First-principles data

Formula & Symmetry & Case & Theory & Remark & Result \\
\hline
cubic barium chromium niobium oxide (Ba2CrNbO6) & Fm-3m & under uniaxial strain of +0.8% in the [111] direction & PBEsol+DMFT & not the ground state & theoretical band gap 2.2 eV \\
cubic Hf-Pd compound Hf3Pd & Pm-3n & - & GGA-PBEsol & - & bulk modulus 140 GPa \\